Calculated properties

NbV2Ga [P4/mmm] was studied in r2SCAN meta-GGA, where its Nb 4d partial density of states at the Fermi level per eV per Nb atom equals 0.49, its V 3d partial density of states at the Fermi level per eV per V atom equals 0.62, its Ga 4s partial density of states at the Fermi level per eV per Ga atom equals 0.021 and its Ga 4p partial density of states at the Fermi level per eV per Ga atom equals 0.15.